Calculated properties

| crystal | space group | system | theory | mean atomic volume [Å^3/atom] |
|---|---|---|---|---|
| NaAgGa2S4 | #12 | at 1 GPa | PET-OMAD-S+D3(BJ) (machine-learned potential) | 17.0 |
| ZrPbSi3Ge5 | P1 | - | LDA | 20.5 |